Computed values

1. AsSr (space group P$\bar{6}$2m), free holes: HSE06 + SOC Seebeck coefficient at 900 K (doping 1e+18 per cm³) -128 μV/K, Seebeck coefficient at 900 K (doping 1e+19 per cm³) 323 μV/K, Seebeck coefficient at 900 K (doping 1e+20 per cm³) 214 μV/K, Seebeck coefficient at 900 K (doping 1e+21 per cm³) 80 μV/K